{"compound": "NiAs-type PdSb (11-20)", "system": "thickness t = 6.1 Å", "method": "LDA", "nearest-neighbor distance averaged over all atoms [Å]": 2.631, "distance between the top and bottom atomic planes of the slab [Å]": 4.043, "closest atom–atom distance [Å]": 2.592}
{"compound": "Fe2MoNi2", "space_group": "C2/m", "method": "PBEsol", "net magnetic moment μ [μB/atom]": 1.0}
{"compound": "Ga3AsSb2", "space_group": "P3m1", "method": "optB88-vdW", "remark": "doubtful", "electronic density of states near the Fermi level (within about 0.4 eV) [states/eV per atom]": 0.055}
{"compound": "ordered Al0.625In0.125Ga0.25Se", "system": "ultrathin sheet", "method": "AM05", "electron effective mass [m_e]": 0.53}